DFT results

crystal  symmetry  system  functional  remark  result
potassium fluoride (KF5)  I41/amd, No. 141  -  HSE06  -  effective mass of electrons 0.47 mₑ
IrCo2Ni8 intermetallic  C2/m, No. 12  -  BEEF-vdW  -  net spin moment 0.82 μB/atom
FePt3Zn2 intermetallic  P4/mmm, No. 123  -  HSE06  -  calculated bandgap energy 0.00 eV
C12Cl8N4O2  C2/m, No. 12  -  rVV10  -  formation enthalpy -0.04 eV atom⁻¹
SrTeWO6  P3, No. 143  -  r²SCAN  -  formation enthalpy -2.22 eV atom⁻¹
cesium strontium phosphide (CsSrP)  P4/nmm, No. 129  lattice parameters set to CsCaP values  GGA-PBEsol  -  C33 51.55 GPa; C44 6.58 GPa; Poisson's ratio ν_H in the Hill approximation 0.337; longitudinal sound velocity v_l (polycrystalline) 3.325 km/s; S-wave velocity of the polycrystalline material 1.650 km/s; Θ_D (elastic) 170.9 K
PtIn7  Fm-3m  -  rMS-RPBEl  doubtful: it includes the strain energy of another functional's geometry  formation enthalpy 0.05 eV atom⁻¹
CH3F2NOS  P-1, No. 2  at 0.5 GPa  DD-r2SCANH  -  calculated bandgap energy 9.61 eV